First-principles data

According to SevenNet-0 (machine-learned potential), Cu2MnZrTe4 (space group Fmm2) has a bulk modulus K of 47 GPa.